r2SCAN+U predicts that Ni3Cr10O18 in P-3 has a calculated VBM–CBM gap of 2.6 eV.
HSE predicts that SrCrCuAs2 in I-4m2 has a calculated VBM–CBM gap of 0.0 eV.
HSE gives LaRhF7 in P21/c a calculated VBM–CBM gap of 2.4 eV.
HSE predicts that RaPb2Br6 in P-31m has a calculated VBM–CBM gap of 4.1 eV.
r²SCAN gives Cu3Pd3S8 in R-3m a calculated VBM–CBM gap of 0.0 eV.
r²SCAN gives Ti6Pt5Ga in C2/m a calculated VBM–CBM gap of 0.0 eV.
HSE gives Pa6NpN12 in R-3 a calculated VBM–CBM gap of 2.8 eV.
r2SCAN+U gives Mn2PaTaO8 in Imm2 a calculated VBM–CBM gap of 0.4 eV.
HSE predicts that Pt2Ag3Au3 in Immm has a calculated VBM–CBM gap of 0.0 eV.
HSE predicts that RbCoNp2S4 in Cmcm has a calculated VBM–CBM gap of 0.1 eV.
HSE gives Fr2KTmCl6 in Fm-3m (remark: 4f levels left out) a calculated VBM–CBM gap of 6.4 eV.
HSE gives BaSrO2 in R-3m a calculated VBM–CBM gap of 4.0 eV.
HSE predicts that TbH2Br in R-3m (remark: 4f levels left out) has a calculated VBM–CBM gap of 2.4 eV.
HSE predicts that KMnCrF6 in P-31c has a calculated VBM–CBM gap of 5.1 eV.
r2SCAN+U predicts that MgMn2AsO4 in C2/c has a calculated VBM–CBM gap of 0.0 eV.
HSE gives KCuSbBr6 in C2 a calculated VBM–CBM gap of 1.4 eV.
HSE predicts that C16H19NO4 in P21 has a calculated VBM–CBM gap of 3.9 eV.
r²SCAN gives WNiSi in Pnma a calculated VBM–CBM gap of 0.0 eV.
HSE gives Cd(BF4)F in C2/c a calculated VBM–CBM gap of 6.7 eV.
HSE predicts that CsZr2(PO4)3 in R-3c has a calculated VBM–CBM gap of 6.4 eV.
HSE predicts that Sr3YFeO6 in R-3c has a calculated VBM–CBM gap of 3.4 eV.
r2SCAN+rVV10 predicts that Th(C2O4)2·2H2O in C2/c has a calculated VBM–CBM gap of 3.8 eV.
HSE predicts that C6H5N3O in P21/c has a calculated VBM–CBM gap of 4.2 eV.
HSE gives AgP3S6 in P2/c a calculated VBM–CBM gap of 2.5 eV.